[vdW-DF2] CaCu2Ga3 (No. 191): DOS within ~0.2 eV of E_F = 0.344 states/eV per atom
[HSE06] CoAlSi (No. 129): DOS within ~0.4 eV of E_F = 0.319 states/eV per atom, frequency of the highest optical mode at Γ in the computed cell = 488.4 cm^-1